Calculated properties

According to r2SCAN, NbRuSr₄O₈ [Cmmm, no. 65] has an electron effective mass along a of 4.2 m₀ and an electron m* (∥ c) of 4.4 m₀.
At the r2SCAN level, rubidium tellurate (Rb₂TeO₄) [C2/m, no. 12] shows a m_e* at 14° from [101] of 0.60 m₀, a conduction-band effective mass along b of 0.63 m₀ and a m_e* at 16° from [101̄] of 0.64 m₀.
At the r2SCAN level, La4Ti5Te3O24 [P1] shows a m_e* at 3° from [101] of 2.6 m₀, a m_e* at 17° from [11̄1̄] of 9.0 m₀ and an electron effective mass at 16° from the normal to the ac plane of 46 m₀.
According to r²SCAN+rVV10, C15H17N3O5 [P21] has a m_e* at 3° from c of 9.8 m₀ and a conduction-band effective mass along b of 13 m₀.
At the r²SCAN+rVV10 level, C₆H₄IN₃ [P2₁/c, no. 14] shows an electron m* at 16° relative to the a axis of 1.8 m₀, a conduction-band effective mass along b of 2.0 m₀ and an electron effective mass in a direction tilted 16 degrees from the perpendicular to the ab plane of 3.9 m₀.
According to r²SCAN+rVV10, MnY₃K₃S₈ [R3̄m, no. 166] has an electron mass m* in the basal (ab) plane of 1.0 m₀ and an electron m* (∥ c) of 3.0 m₀.
At the r2SCAN level, KNaSO4 [P-3m1] shows an electron mass m* in the basal (ab) plane of 0.53 m₀ and an electron m* (∥ c) of 0.57 m₀.
At the r²SCAN+rVV10 level, PtBa₃Se₂ [Immm, no. 71] shows an electron effective mass along a of 0.52 m₀, a conduction-band effective mass along b of 0.82 m₀ and an electron m* (∥ c) of 1.2 m₀.
At the r2SCAN level, Sc₂Ag₂Sr₃O₅S₂ [I4/mmm, no. 139] shows an electron mass m* in the basal (ab) plane of 0.49 m₀ and an electron m* (∥ c) of 0.95 m₀.
At the r²SCAN+U level, Nb₂MnCa₂O₈ [C2/c, no. 15] shows a m_e* at 10° from c of 4.0 m₀ and an effective mass of conduction electrons along a direction inclined 10° to the reciprocal lattice vector a* of 14 m₀.
According to r²SCAN+rVV10, (C4H4N2)(C2I2F4) [P-1] has an effective mass of conduction electrons along a direction inclined 19° to the reciprocal lattice vector a* of 5.6 m₀, a m_e* at 13° from [011̄] of 17 m₀ and a m_e* at 15° from [011] of 27 m₀.
According to r2SCAN, Mn2InCr3Se8 [R-3m] has an electron mass m* in the basal (ab) plane of 0.44 m₀ and an electron m* (∥ c) of 0.21 m₀.
According to r²SCAN+rVV10, C₅H₅CoN₂S₂ [P2₁/c, no. 14] has a m_e* at 6° from c of 2.3 m₀, an effective mass of conduction electrons along a direction inclined 6° to the reciprocal lattice vector a* of 14 m₀ and a conduction-band effective mass along b of 25 m₀.
At the r2SCAN level, Y4N2S3 [C2/m] shows a conduction-band effective mass along b of 0.47 m₀, an electron m* at 6° relative to the a axis of 2.2 m₀ and an electron effective mass in a direction tilted 6 degrees from the perpendicular to the ab plane of 8.1 m₀.
According to r2SCAN, MgLiNa₂H₅ [Cmc2₁, no. 36] has an electron effective mass along a of 0.39 m₀ and an electron m* (∥ c) of 1.2 m₀.
At the r2SCAN level, Ca3WO6 [R-3] shows an electron mass m* in the basal (ab) plane of 2.1 m₀ and an electron m* (∥ c) of 2.4 m₀.
According to r2SCAN, AlLi₂Na₃Si₂O₈ [Cmce, no. 64] has an electron m* (∥ c) of 0.49 m₀, an electron effective mass along a of 0.51 m₀ and a conduction-band effective mass along b of 0.51 m₀.
According to r²SCAN+U, SnHfMn₂O₆ [R3, no. 146] has an electron mass m* in the basal (ab) plane of 0.35 m₀ and an electron m* (∥ c) of 0.41 m₀.
According to r²SCAN+rVV10, ZrAgKSe₃ [P2₁/m, no. 11] has a conduction-band effective mass along b of 0.38 m₀, an electron m* at 8° relative to the a axis of 0.92 m₀ and an electron effective mass in a direction tilted 8 degrees from the perpendicular to the ab plane of 2.9 m₀.
According to r2SCAN, Sc(SeO3)Br [Pnma] has a conduction-band effective mass along b of 0.94 m₀, an electron m* (∥ c) of 7.7 m₀ and an electron effective mass along a of 15 m₀.
At the r²SCAN+U level, MnFe₂P₃O₁₂ [Pm, no. 6] shows a conduction-band effective mass along b of 1.4 m₀ and an electron effective mass along a of 10 m₀.
According to r²SCAN+U, Nb₂NiMg₂O₈ [C2/c, no. 15] has an electron effective mass in a direction tilted 7 degrees from the perpendicular to the ab plane of 3.3 m₀, an electron m* at 7° relative to the a axis of 6.4 m₀ and a conduction-band effective mass along b of 6.9 m₀.
At the r²SCAN+rVV10 level, CsBCl₃ [Pnnm, no. 58] shows an electron effective mass along a of 0.70 m₀, a conduction-band effective mass along b of 0.76 m₀ and an electron m* (∥ c) of 0.95 m₀.
According to r2SCAN, VPaPbO₅ [C2/c, no. 15] has a m_e* at 4° from [101] of 1.0 m₀, a conduction-band effective mass along b of 2.6 m₀ and a m_e* at 3° from [101̄] of 7.3 m₀.